Calculated properties

At the HSE06 level, interstitial H in amorphous In-Ga-Zn oxide (In:Ga:Zn = 1:3:6) (remark: a learned potential made the glass; not checked against measurements; some of its traps are shallow in r2SCAN, and may ionise in a larger cell) shows a standard deviation over sites of the energy as a hydroxyl beside two trapped electrons less that as a hydride (charge -1) of 0.43 eV.
At the r2SCAN level, an O atom (bonded to 3 In and 1 Zn; 3.76 Å from the defect) at an O vacancy (charge +2; the missing O was bonded to 1 In and 2 Ga; nearest metals Ga at 1.9 Å, Ga at 2.0 Å, In at 2.4 Å, Ga at 3.3 Å and Ga at 3.5 Å) in amorphous InGaZnO4 with a low mass density of 4.75 g cm⁻³ (remark: such values missed their lab check; a learned potential made the glass) shows a quadrupole coupling C_Q of ¹⁷O of 2.85 MHz and a field-gradient asymmetry η of 0.19.
At the r2SCAN+rVV10 level, RuO4 adsorbed on a full inhibitor layer of methanesulfonic acid (bound by MeSO3H → CH3SO3* + ½ H2; 5.7 per nm²) on clean (0001) facet of Ru (supercell area of 1.57 nm²) (remark: not checked against measurements; the adsorbed precursor is ionized, so this holds only at about one per cell) shows a molecular adsorption energy (negative if bound) of -1.63 eV.
According to transition-state theory with Eckart tunneling on PW6B95-D3(BJ)//ωB97X-D3(BJ), the gas-phase ligand-exchange reaction HfCl4 + SiH2Cl2 → HfHCl3 + SiHCl3 (remark: not checked against measurements; a lower saddle may exist) has a log10 of the rate constant in cm³ molecule⁻¹ s⁻¹ (100 °C, high-pressure limit) of -30.3, a log10 of the rate constant in cm³ molecule⁻¹ s⁻¹ (200 °C, high-pressure limit) of -27.1, a log10 of the rate constant in cm³ molecule⁻¹ s⁻¹ (300 °C, high-pressure limit) of -25.0 and a log10 of the rate constant in cm³ molecule⁻¹ s⁻¹ (400 °C, high-pressure limit) of -23.5.
According to r2SCAN, a near-interfacial Si DB (three back bonds to C) with added H in a stack of Al2O3 on (0001)-face 4H-SiC (depth 0.9 Å in the 4H-SiC, Al2O3 on Si-face (0001), interface 1) (remark: one site in one model; a lower structure may be missing; the same calculation in HSE06 missed its lab check) has a passivation reaction energy (negative if exothermic) exchanging atoms with H2 molecules (Fermi level at mid-gap of 4H-SiC) of -1.43 eV.
At the r2SCAN + Landauer transport level, the CSL Σ=3 asymmetric tilt boundary in fcc Al, with (110) of one grain facing (114) of the other and a common [1-10] tilt axis (remark: this method missed its lab check) shows a specific resistance of 0.251 fΩ m², a mean electron reflection probability (incident from the (110) grain) of 24.1 %, a mean electron reflection probability (incident from the (114) grain) of 28.1 % and a Landauer conductance per area of 1.039 ×10¹⁵ S/m².
At the HSE06 level, a vacancy of Hf in HfSiO4 (I41/amd) (charge -3, spin 1/2, about Cs symmetry, nucleus: O with 1 Si at 1.63 Å and 2 Hf at 2.11 to 2.31 Å, 2.84 Å from the atom with the most spin, mean of 2 alike) (remark: this charge is never the stable one) shows a principal ¹⁷O hyperfine value (smallest in size) of -0.26 MHz, a principal ¹⁷O hyperfine value (middle in size) of -0.36 MHz, a principal ¹⁷O hyperfine value (largest in size) of -11.4 MHz and a core-polarization part of the isotropic ¹⁷O hyperfine coupling of 2.79 MHz.
At the ωB97M-V//r2SCAN+rVV10 level, benzene adsorbed on fluorinated α-Al2O3(0001), with 15.3 bridging F per nm² (coverage 0.73 per nm², intact) (remark: not checked against measurements) shows an adsorption energy (negative if bound) of -0.41 eV.